Computed values

Formula & System & Method & Remark & out-of-plane IR intensity per cell [km/mol] \\
\hline
α-cristobalite SiO$_2$(101) with a single-silanol density of 4.9 nm⁻² & band of the O-H stretch of hydrogen-bonded OH bonded to Si (one mode per cell) at the reacting site before the step O-HfCl3* + H2Se → O-HfCl2(SeH)* + HCl (earlier: HfCl4 binds at O-H and loses Cl as HCl), in-plane cell area of 1.6 nm² & r²SCAN+rVV10 & not checked against measurements & 110 \\